Task: estimate the r2SCAN+rVV10 result for Bi substitutional at the Sn site of freestanding single-layer 1T-SnS2 (remark: not checked against measurements).
Answer: formation energy of the neutral defect relative to solid Bi and α-Sn 1.57 eV

Task: estimate the HSE06 on r2SCAN geometries result for an In atom (neighbours O at 2.06, 2.07, 2.10, 2.30 and 2.34 Å; nearest metal Ga at 3.08 Å; 5.64 Å from the defect) at an O vacancy (charge +1; the missing O was bonded to 1 In and 2 Zn; nearest metals Zn at 2.0 Å, Zn at 2.3 Å, In at 2.3 Å, Ga at 3.3 Å and Ga at 3.5 Å) in amorphous In-Ga-Zn oxide (In:Ga:Zn = 1:1:2) (remark: not checked against measurements; a learned potential made the glass; it may ionize in a larger cell; this method's Ga and In couplings were 30 to 70% too small in two measured radicals; the isotropic part lacks core polarization; this form is never the stable one in HSE06).
Answer: isotropic ¹¹⁵In HFCC 111 MHz, A_min(¹¹⁵In) (hyperfine principal value of smallest magnitude) 110 MHz, ¹¹⁵In HFCC (intermediate-magnitude principal component) 111 MHz and principal hyperfine parameter Aii of ¹¹⁵In (largest in magnitude) 111 MHz

Q: What does HSE06 (partly with r2SCAN force constants) + T-matrix and Boltzmann transport give for a vacancy on O's site in ZnInGaO4 in R3m (ordered model, (1 Zn + 3 In)-coordinated O site, charge +2, no free-carrier scattering, averaged over directions) (remark: the same calculation in r2SCAN missed its lab check on dopants that give free carriers; the defect's scattering is probably a little low; the real, disordered material conducts heat much less well; a lower structure may have been missed; this charge state may not be the stable one)?
A: The lattice heat conductivity for 1 × 10¹⁷ defects per cubic centimetre at 300 K is 25.4 W/(m K), the phonon thermal conductivity at 300 K and a defect density of 1 × 10¹⁸ cm⁻³ is 25.3 W/(m K), the phonon thermal conductivity at 300 K and a defect density of 1 × 10¹⁹ cm⁻³ is 24.7 W/(m K), the lattice thermal conductivity κL (300 K, 1e20 defects/cm³) is 20.7 W/(m K) and the lattice thermal conductivity at 300 K for a defect concentration of 1 × 10²¹ cm⁻³ is 11.8 W/(m K).

Task: estimate the harmonic transition-state theory on r2SCAN+rVV10//rev-vdW-DF2 result for the reaction NiCp(NO)* → Ni(Cp)* + NO* on Ni/Si-terminated NiSi(111) (remark: the same calculation in rev-vdW-DF2 missed its lab check on barriers).
Answer: log₁₀ of the forward rate constant kf (s⁻¹) at 200 °C 9.0, log₁₀ of the forward rate constant kf (s⁻¹) at 300 °C 9.6, log₁₀ of the forward rate constant kf (s⁻¹) at 400 °C 10.1, log10 kb (s⁻¹ per site, unit coverages) at 300 °C 0.8 and log10 of the reaction probability per gas-surface collision at 300 °C 0.0

Q: What does r2SCAN+rVV10 on r2SCAN geometries give for an interstitial Ir atom in fluorinated silicate glass (SiOF) containing 7% F (charge q = +1, EF − E_VBM = Eg/2, mean of the per-cell minimum-energy sites) (remark: not checked against measurements; the glass is a bond-switching model)?
A: The solution energy with respect to elemental bulk Ir is 6.00 eV and the E_sol (ref. free Ir atom) is -1.58 eV.

Task: estimate the r2SCAN+rVV10 result for Zn-Si co-doped wurtzite AlN with 8.33% Zn and 8.33% Si on the cation sites (zero external stress, random alloy modelled by one Al40Zn4Si4N48 SQS).
Answer: ECN(N) 3.9 and mean bond length around N 1.878 Å

Q: What does DD-PBE0 on HSE06 geometries give for a nearest-neighbor H_i–Pd_Si pair in Si-I (charge 0, spin 1/2, about C1 symmetry, nucleus: Si with 4 Si at 2.35 to 2.37 Å, 5.89 Å from the atom with the most spin)?
A: The net unpaired spin inside the atomic Voronoi polyhedron is 0.026 electrons.

Q: What does RPBE on r2SCAN geometries give for the stacking fault on the (110) plane of MoSi2 in I4/mmm (R = 1/4[1-11], strain along the fault normal ε = +3%, incl. work against the constant normal stress) (remark: the same calculation in r2SCAN missed its lab check)?
A: The planar fault energy is 362 mJ/m².

Task: estimate the PBE0-D3(BJ) result for the gas-phase reaction Ti(NEtMe)4 + H2O → Ti(NEtMe)3(OH) + HNEtMe.
Answer: imaginary frequency of the transition state (absolute value) 723 cm⁻¹, interatomic distance between oxygen and hydrogen in the transition state, for the bond that breaks 1.129 Å, interatomic distance between titanium and nitrogen in the transition state, for the bond that breaks 2.116 Å, r‡(N···H), forming 1.383 Å and r‡(Ti···O), forming 2.243 Å

Task: estimate the rev-vdW-DF2 result for SiClF on Si-terminated Mo3Si(110).
Answer: shortest Si-Si bond length at the adsorbate/surface interface 2.37 Å, shortest interfacial Si–Mo bond, adsorbate Si to surface Mo 2.44 Å, shortest interfacial Cl–Mo bond, adsorbate Cl to surface Mo 2.70 Å, internal F-Si bond length of the adsorbate 1.61 Å and internal Si-Cl bond length of the adsorbate 2.19 Å

Task: estimate the ωB97M-V//ωB97X-D3(BJ) result for the gas-phase DEA reaction AlBr2 + e⁻ → AlBr + Br⁻ (remark: not checked against measurements).
Answer: minimum energy thermochemically required for the reaction at 0 K -1.10 eV

Task: estimate the DFT-HSE06 result for the point defect N_O in bixbyite In2O3 (global-minimum configuration found for each charge state) (remark: the supercell may bias an open shell's anisotropy; not checked against measurements).
Answer: ΔEf (q = 0) at a hydrostatic volume change ΔV/V0 = -1.5% 41 meV, ΔEf (q = 0) at a hydrostatic volume change ΔV/V0 = +1.5% -40 meV, ΔEf at -2% biaxial strain in the (001) plane, lowest-energy defect orientation, q = 0 -8 meV, ΔEf at +2% biaxial strain in the (001) plane, lowest-energy defect orientation, q = 0 -103 meV, ΔE_form (-1% strain, uniaxial stress ∥ [110], q = 0, most stable orientation) -2 meV and ΔE_form (+1% strain, uniaxial stress ∥ [110], q = 0, most stable orientation) -33 meV